First-principles data

| compound | case | method | remark | bulk-to-segregation-site energy difference for the solute, substitutional in bulk IrAl as reference (negative = exothermic segregation) [eV] |
|---|---|---|---|---|
| substitutional P on the Ir site at the Σ3 (112)[1-10] symmetric tilt grain boundary of CsCl-type IrAl | solute at the most compressed Ir site of the GB, 1 atom per 0.88 nm² | r2SCAN | not checked against measurements | -0.22 |